DFT (r2SCAN) predicts that Zr4V4SnGe3 [I4mm] has a cell volume per atom of 18 A^3/atom.

v2-sregTM gives MnP-type NiSi [Pnma] a calculated band gap Eg of 0.0 eV. Experiment gives it a band gap of 0 eV (metallic, no gap).

DFT (r2SCAN) predicts that Rb2LiBi [Cmcm] (remark: doubtful) has a harmonic mean of the directional hole effective masses of 2.504 m_e.

PET-OMat-S (machine-learned potential) predicts that Mo3Rh2Co [P-6m2] (at 8 GPa) has a cell volume per atom of 14 A^3/atom.